According to DFT-PBEsol, CsK3Sc4Te8 in Imm2 (remark: doubtful) has an effective mass of electrons of 0.60 m₀.
According to PET-OMat-S (machine-learned potential), SnPd4Y2 in R-3m has a heat of formation of -0.82 eV atom⁻¹.
At the DFT-PBEsol level, Ag substituting for Pd in Pt9Pd2Sb in P4/mmm (1 in 8) shows an electronic density of states near the Fermi level (within about 0.4 eV) of 1.161 states/eV per atom.
At the DFT (LDA) level, SiO2 in R32 shows a computed band-gap energy of 5.53 eV. In experiments on SiO2 (amorphous, fused silica), the band gap is 8.9 eV.